Simulation summary

When InGaZnO4 (R3m) with B on 25% of the Zn sites (3.1×10²¹ cm⁻³) (crystal with Ga and Zn in separate layers, periodic array of neutral dopants, at the undoped r2SCAN lattice, site symmetry m, no spin-orbit coupling) is calculated with HSE06 on r2SCAN geometries (remark: not checked against measurements; the host is distorted throughout the cell; another form is close in energy, and other methods may prefer it), the ratio of doped to pristine band group velocity at the Fermi level, with supercell folding corrected for is 1, the fraction of spectral weight remaining in the unfolded band at the Fermi surface (FS) is 86 %, the contribution of boron orbitals to the band on the Fermi surface (FS) is 0.6 % and the projected weight of the undoped band on the atom to be replaced, at the Fermi surface is 2.0 %.
When the P-4m2 phase of Si$_3$Ge with arsenic substituted for 1.04% of its silicon atoms (3.8×10²⁰ dopants per cm³) (ordered alloy, periodic neutral dopants, site beside 2 Si and 2 Ge, undoped r2SCAN lattice, site symmetry mm2, no SOC) is calculated with r2SCAN (remark: not checked against measurements; another form is close in energy, and other methods may prefer it), the ratio of doped to pristine band group velocity at the Fermi level, with supercell folding corrected for is 0.98, the fraction of spectral weight remaining in the unfolded band at the Fermi surface (FS) is 94 %, the contribution of arsenic orbitals to the band on the Fermi surface (FS) is 2.8 % and the projected weight of the undoped band on the atom to be replaced, at the Fermi surface is 0.7 %.
When 2H-WSe2 (P63/mmc) with Br on 6.25% of the Se sites (2.0×10²¹ cm⁻³) (bulk layered crystal, periodic array of neutral dopants, at the undoped r2SCAN+rVV10 lattice, no spin-orbit coupling) is calculated with r2SCAN on r2SCAN+rVV10 geometries (remark: not checked against measurements; the band is ill-defined at some k-points; the mass is rough, as the band is strongly mixed), the ratio of doped to pristine band group velocity at the Fermi level, with supercell folding corrected for is 0.84.
When Zr-doped α-Ga$_2$O$_3$ (R-3c) with 6.25% of the Ga sites substituted (2.6×10²¹ cm⁻³) (periodic dopants in the neutral charge state, lattice vectors of the r2SCAN-relaxed undoped host, spin-orbit effects omitted) is calculated with r2SCAN (remark: not checked against measurements; the mass is rough, as the band is strongly mixed), the ratio of doped to pristine band group velocity at the Fermi level, with supercell folding corrected for is 0.68.
We ran LAK on r2SCAN geometries on CdTe (F-43m) with Sb replacing 6.25% of the Te atoms (9.0×10²⁰ cm⁻³) (periodic doping, neutral charge state, lattice vectors held at pristine r2SCAN+rVV10 values, SOC off) (remark: not checked against measurements; the mass is rough, as the band is strongly mixed) and found that its ratio of doped to pristine band group velocity at the Fermi level, with supercell folding corrected for is 1.03.
We ran r2SCAN on InGaZnO$_4$:Ge (R3m) at a doping concentration of 4.9×10²⁰ cm⁻³ (4% of Zn replaced) (layered Ga/Zn ordering, periodically repeated neutral impurities, r2SCAN lattice of the pure host crystal, spin-orbit coupling not included) (remark: not checked against measurements) and found that its ratio of doped to pristine band group velocity at the Fermi level, with supercell folding corrected for is 1.04, its fraction of spectral weight remaining in the unfolded band at the Fermi surface (FS) is 96 %, its contribution of germanium orbitals to the band on the Fermi surface (FS) is 0.8 % and its projected weight of the undoped band on the atom to be replaced, at the Fermi surface is 0.3 %.
We ran TASK on r2SCAN geometries on AlAs (F-43m) with Cd replacing 1.56% of the Al atoms (3.4×10²⁰ cm⁻³) (periodic dopants in the neutral charge state, lattice vectors of the r2SCAN-relaxed undoped host, spin-orbit effects omitted) (remark: not checked against measurements; its carriers are neither clearly free nor bound) and found that its band velocity ratio to the undoped crystal, valence band, unfolded from the dopant superlattice, at the one-hole-per-dopant level is 0.80, its unfolded VB spectral weight retention at the one-hole-per-dopant level is 61 %, its Cd contribution to the valence band at the one-hole-per-dopant level is 6.4 % and its valence-band character on the replaced host atom in the undoped crystal at the one-hole-per-dopant Fermi level is 0.2 %.
We ran TASK on r2SCAN geometries on Si3Ge (P-4m2) with Tl on 3.12% of the Ge sites (3.8×10²⁰ cm⁻³) (ordered alloy, periodic array of neutral dopants, at the undoped r2SCAN lattice, no spin-orbit coupling) (remark: not checked against measurements) and found that its ratio of doped to pristine band group velocity at the Fermi level, with supercell folding corrected for is 0.91, its fraction of spectral weight remaining in the unfolded band at the Fermi surface (FS) is 71 %, its contribution of thallium orbitals to the band on the Fermi surface (FS) is 8.8 % and its projected weight of the undoped band on the atom to be replaced, at the Fermi surface is 1.1 %.